- BiCu2Br6 in C2/m: r2SCAN+rVV10 electronic density of states N(EF) with SO coupling 0.46 per eV per atom
- URhGa in P-62m: r2SCAN meta-GGA electronic density of states N(EF) with SO coupling 0.82 per eV per atom
- TiCrIr2B2 in P-62m: r2SCAN meta-GGA electronic density of states N(EF) with SO coupling 0.32 per eV per atom, atomisation energy per atom including spin-orbit effects 6.21 eV/atom
- HfZr in P-6m2: r2SCAN meta-GGA electronic density of states N(EF) with SO coupling 0.69 per eV per atom, atomisation energy per atom including spin-orbit effects 5.80 eV/atom